Calculated properties

Crystal & System & Method & Remark & Result \\
\hline
amorphous In-Ga-O with In:Ga = 1:5 & Ga atom (neighbours O at 1.80, 1.83 and 1.85 Å; H at 1.71 Å; nearest metal Ga at 3.04 Å; 1.71 Å from the defect) at an O vacancy holding two H (charge +2; as one H on metal and a hydroxyl; the missing O was bonded to 3 Ga; nearest metals Ga at 1.9 Å, Ga at 1.9 Å, Ga at 3.1 Å, Ga at 3.8 Å and Ga at 3.9 Å) & DFT-r2SCAN & such values missed their lab check; a learned potential made the glass & quadrupole coupling C_Q of ⁷¹Ga 20.0 MHz; field-gradient asymmetry η 0.56 \\
amorphous In-Ga-Zn-O (In:Ga:Zn = 1:4:1) & Ga atom (bonded to 5 O; 2.40 Å from the defect) at interstitial H (charge +1; as a hydroxyl; nearest metals Ga at 2.4 Å, Ga at 2.4 Å, Ga at 2.7 Å, In at 3.1 Å and Ga at 3.1 Å) & HSE06 on r2SCAN geometries & such values missed their lab check; a learned potential made the glass & quadrupole coupling C_Q of ⁷¹Ga 13.4 MHz \\
amorphous Ga-Zn-O with Ga:Zn = 5:1 & Ga atom (bonded to 5 O; 3.96 Å from the defect) at an O vacancy with one H 2.2 Å away (charge -1; as H on metal; the missing O was bonded to 2 Ga and 1 Zn; the metals nearest to the vacant site are Ga at 1.6 Å, Ga at 1.7 Å, Zn at 2.4 Å, Ga at 3.0 Å and Ga at 3.1 Å) & DFT-r2SCAN & such values missed their lab check; a learned potential made the glass; metals trap two of the electrons & quadrupole coupling C_Q of ⁷¹Ga 5.4 MHz; field-gradient asymmetry η 0.34 \\
amorphous Ga2O3 & Ga atom (bonded to 5 O; 3.93 Å from the defect) at interstitial H (charge -1; as H on metal; nearest metals Ga at 1.6 Å, Ga at 2.3 Å, Ga at 3.0 Å, Ga at 3.1 Å and Ga at 3.2 Å) & HSE06 on r2SCAN geometries & such values missed their lab check; a learned potential made the glass; usually not the lowest form at this charge & quadrupole coupling C_Q of ⁷¹Ga -25.6 MHz \\
amorphous Ga-Zn-O with Ga:Zn = 1:1 & Ga atom (bonded to 4 O; 3.65 Å from the defect) at an O vacancy holding two H (charge 0; as two H on metals; the missing O was bonded to 2 Ga and 1 Zn; nearest metals Ga at 1.7 Å, Ga at 2.9 Å, Ga at 3.1 Å, Zn at 3.6 Å and Ga at 3.7 Å) & LAK on r2SCAN geometries & such values missed their lab check; a learned potential made the glass; includes a lasting rearrangement of the glass & quadrupole coupling C_Q of ⁷¹Ga -14.3 MHz \\
amorphous In-Ga-O with In:Ga = 1:2 & Ga atom (bonded to 5 O at 1.90 to 1.97 Å), defect-free quenched configuration #8 & HSE06 on r2SCAN geometries & such values missed their lab check; a learned potential made the glass & quadrupole coupling C_Q of ⁷¹Ga 15.1 MHz \\